Compound & Symmetry & Case & Functional & Result \\
\hline
GeCu & P6$_{3}$/mmc & - & PET-OMat-S (machine-learned potential) & average volume per atom 15.9 Å^3/atom \\
Ti2VAlC2 & P3m1 & on the lattice of Ti2NbAlC2 & HSE06 & average DOS within approximately ±0.4 eV of the Fermi level 0.280 states/eV per atom \\